Calculated properties

Within LAK on r²SCAN geometries, an O atom (bonded to 2 In, 1 Ga and 1 Zn; 2.91 Å from the defect) at an O vacancy (charge 0; the missing O was bonded to 3 In and 1 Ga; nearest metals In at 1.6 Å, In at 2.2 Å, In at 2.5 Å, Ga at 2.6 Å and Zn at 3.4 Å) in low-density amorphous InGaZnO<sub>4</sub> (4.75 g/cm³) (remark: such values missed their lab check; a learned potential made the glass) is found to have a nuclear quadrupole coupling constant C_Q of ¹⁷O of 0.93 MHz.